DFT-PBE run on rock-salt hafnium nitride (001) surface [Fm-3m, No. 225], 4.5 Å thin film finished: surface energy = 1.46 J/m²
SevenNet-l3i5 (machine-learned potential) run on Fe2CoNi (110) surface [Pmmm, No. 47], 6.1 Å thin film finished: surface energy = 2.35 J/m²
PET-OMAD-S (machine-learned potential) run on CdO [F-43m], (110) surface, 10.8 Å film finished: surface energy = 0.83 J/m² [lab value: CdO (Fm-3m): mean surface energy = 0.5 J/m² (rough surface enthalpy from heat of dissolution of powder, heat of solution calorimetry)]
DFT-PBE run on YNbO4 [Imm2], (010) surface, 6.6 Å film finished: surface energy = 0.68 J/m²
SevenNet-0 (machine-learned potential) run on Ta2VC3 (010) surface [Immm, No. 71], 6.5 Å thin film finished: surface energy = 1.63 J/m²
DFT-PBEsol run on CoB [Pnma], (001) surface, 5.8 Å film finished: surface energy = 3.55 J/m²
DFT-PBE run on cubic potassium hexabromoplatinate (111) surface, 12.2 Å thin film finished: surface energy = 0.05 J/m²
r²SCAN+rVV10 run on Mn3Ir [P63/mmc], (10-10) surface, 8.9 Å film (remark: doubtful) finished: surface energy = 3.34 J/m²